Compound; Space group; Case; Method; Remark; Result; measured
Cd2SbZr; I-4m2; -; PBEsol; -; "mean density of states in a window of roughly ±0.2 eV centred on EF 0.494 states/eV per atom; mean magnitude of the group velocity on the Fermi surface 4.316 10⁵ m/s; shear modulus (VRH average) 43.02 GPa; Young's modulus (Voigt–Reuss–Hill average) 111.6 GPa; c11 129.3 GPa; c12 85.88 GPa"; -
SrLiP; P63/mmc; on the lattice of SrLiAs; r2SCAN0; -; calculated Eg (direct) 3.088 eV; -
CoSi2V5; P-4m2; -; HISS+SOC; -; mean density of states in a window of roughly ±0.2 eV centred on EF 0.464 states/eV per atom; -
Sn4GeTe5; I4; -; PET-OMAD-S (machine-learned potential); -; "shear modulus (VRH average) 20.20 GPa; Young's modulus (Voigt–Reuss–Hill average) 51.39 GPa; c11 103.0 GPa; c12 17.50 GPa; c13 -0.62 GPa; c33 101.0 GPa"; -
Co2Ni2SnU; Imm2; +2.4% biaxial strain in the (100) plane; PBEsol; doubtful: the average over energy may be far from the value at the Fermi level itself, and can even change the other way; mean density of states in a window of roughly ±0.2 eV centred on EF 1.226 states/eV per atom; -
Sn; P63/mmc; -; optB88-vdW; -; bulk modulus K 33 GPa; Sn (I41/amd): bulk modulus = 58.2 GPa (cast)
SbSe; Imm2; -4.5% biaxial strain in the (010) plane, other dimensions held; LAK; -; mean density of states in a window of roughly ±0.2 eV centred on EF 0.102 states/eV per atom; -
NiPdPt2Zr4; Pm; +1.6% biaxial strain in the (001) plane; HSE06; -; volume per atom 18.5 Å^3/atom; -
Sc2Co3Ir3B4; P6/mmm; +3.38% shear strain between [1-100] and [0001]; r2SCAN; -; "mean density of states in a window of roughly ±0.4 eV centred on EF 0.400 states/eV per atom; spin polarization around the Fermi energy 19.91 %; largest atomic spin magnetic moment 0.733 μ_B; strain energy per atom 5.739 meV/atom; τ 4.645 GPa"; -
CoRhSiTi; Cmmm; +1% biaxial strain in the (001) plane; PET-OMat-S (machine-learned potential); -; "strain energy per atom 3.021 meV/atom; average in-plane stress (σxx + σyy)/2 (tensile > 0) 3.743 GPa"; -
Cd2Hg3S6Zn; P3m1; -; PBEsol; -; bulk modulus K 62 GPa; -
Ga3Mg2Pd2; C2/m; on the lattice of Mg2Ni2Ga3; r2SCAN; -; "average nearest-neighbor distance 2.493 Å; mean distance d_avg of the 10 nearest atoms from the Pd site 2.614 Å"; -